β-Ge3N4 (P63/m), (0001) surface, 4.6 Å film
functional: PET-MAD-S 1.6 (machine-learned potential)
γ_surf: 2.32 J/m^2

InAlNSb (#156), (112̄0) surface plane, 5.8 Å film
functional: PBEsol
γ_surf: 0.43 J/m^2